Calculated properties

We ran DFT (r2SCAN) on the TaNi<sub>2</sub>/β-Ga<sub>2</sub>O<sub>3</sub>(100) contact and found that its interface energy is 1.17 J/m².
When the Zr<sub>2</sub>Ga/InAlAs<sub>2</sub>(001) contact is calculated with DFT (r2SCAN), the interface energy is -0.32 J/m².